Computed values

* zinc-blende GaAs, substitutional osmium on the gallium site, charge +1: r²SCAN (remark: such values missed their lab check; one k-point can split like atoms by about 0.3 eV) ΔEB(As 3d) relative to the perfect crystal (initial state, mean of 4 atoms 2.4 Å from the defect centre) 0.49 eV
* solute SiF₃-Si(OH)₃ in liquid H2O, before any attack on the bond shown by the dash: ωB97M-V/SMD//B3LYP-D4 WBI(Si–Si_leaving) 0.81, charge of the central Si in Knizia's intrinsic atomic orbital scheme 1.60 e, IAO charge on the leaving Si 1.54 e, highest occupied molecular orbital (HOMO) energy -11.007 eV, lowest unoccupied MO energy (orbital may be spatially diffuse) 0.698 eV
* polar orthorhombic (Pca21) ZrO₂ with Ca on 6.25% of the cation sites and compensating vacancies on 3.12% of the O sites, clamped to the polar phase's (001) plane at +2% biaxial strain, in its own lowest orientation, one quasi-random Zr30Ca2O62 cell: HSE06 on r²SCAN+rVV10 geometries (remark: not checked against measurements; the polar phase is strongly distorted) relative energy (polar Pca2_1 film = 0) -19.7 meV per formula unit
* BN (space group F-43m), vacancy of B next to interstitial H, charge 0, spin 1, about C3v symmetry, nucleus: N with 4 B at 1.56 to 1.58 Å, 2.45 Å from the atom with the most spin, mean of 3 alike: r²SCAN on HSE06 geometries ¹⁴N nuclear quadrupole coupling constant 0.16 MHz, spin density integrated over the atom's Voronoi cell 0.036 electrons
* product-side complex on the gas-phase ligand-exchange pathway from WH₂Cl₄ + SiH₄ to WH₃Cl₃ + SiH₃Cl, singlet: PW6B95-D3(BJ)//ωB97X-D3(BJ) (ωB97X-V for some structures) (remark: not checked against measurements) enthalpy relative to the separated reactants at 298 K -51.4 kJ/mol
* amorphous oxide with a metal composition of In:Ga:Zn = 1:3:6, In atom (with a share of the trapped electrons; neighbours O at 2.21, 2.24, 2.36 and 2.37 Å; nearest metal In at 3.07 Å; 2.1 Å from the defect) at an O vacancy holding one H (charge -1; as H on metal; the missing O was bonded to 3 In and 1 Zn; nearest metals In at 2.1 Å, Zn at 2.3 Å, In at 2.4 Å, In at 2.4 Å and In at 3.1 Å): r²SCAN ΔSCF (remark: not checked against measurements; a learned potential made the glass; it may ionize in a larger cell; metals trap two of the electrons, and in HSE06 such forms are almost never as stable as charge +1; without the cell's charged background, about 0.2 eV higher per unit of positive charge) In 3d BE shift vs. mean In BE of the defect-free film -0.69 eV
* clean Rh(111), O atom (bonded to H and Si, and to Rh of the surface) of intact adsorbed SiMe3(OH), coverage 1.01 per nm²: r²SCAN ΔSCF on r²SCAN+rVV10 geometries (remark: its lab check passed, but had no case like this) binding energy of the O 1s photoemission line (zero at the Fermi level, calibrated using one measured line) 532.32 eV
* elementary step CO₂* → CO* + O* on CO-precovered Ru(101̄5) (8.9 CO/nm²), 1.35 nm² cell: r²SCAN+rVV10//rev-vdW-DF2 (remark: the same calculation in rev-vdW-DF2 missed its lab check on clean surfaces' barriers; the layer rearranges into a higher form than its reference, and a lower one may exist; the search may have missed a lower arrangement of the layer) transition-state energy relative to the adsorbed reactant 0.80 eV, activation energy of the reverse reaction from the separately adsorbed products 1.26 eV, change in apparent activation energy relative to the clean surface, both measured from the gas phase 0.92 eV